DFT results

Calculations on cubic Al12GaMg16 (I-43m, #217) with DFT (r2SCAN) yield a ħω_p (intraband, unscreened) of 4.46 eV, an energy of the lowest-lying plasmon of 13.01 eV, a −ε_1/ε_2 at 633 nm of 1.5, a solar absorptance of an opaque sample of 16 %, a luminous transmittance of a 10 nm thick film of 12 % and an avg. Im ε_inter for λ from 800 to 2500 nm of 96.

Calculations on orthorhombic RhCoMo2 (Pmmm, #47) with DFT (r2SCAN) yield a V/N of 14 Å3/atom.